First-principles data

- monoclinic NaCr3O8 (#12): r2SCAN+U formation energy -1.9 eV per atom
- thortveitite-type In2Ge2O7 (C2/m): HSE06 calculated band gap E_g 3.9 eV; vs experiment: band gap = 4.43 eV
- tetragonal Y2GeS (#141): r²SCAN calculated band gap E_g 0.0 eV
- rhombohedral Ti2NbMo2 (#166): r²SCAN (remark: the magnetic order is undecided) magnetization M 0.1 μ_B/atom